Simulation summary

compound & symmetry & system & method & remark & ρ_0 [uOhm cm] & concentration-normalised residual resistivity of the defects [μΩ cm per % of sites] \\
\hline
tetragonal copper dialuminide (CuAl2) & I4/mcm & randomly located hydrogen interstitial defects (H_i), 2.9 per 100 lattice sites, atoms at rest, averaged over directions & r2SCAN + Kubo-Greenwood on PBEsol geometries & not checked against measurements; over 15% unsure, as the sampled cells differ & 7.6 & 2.7 \\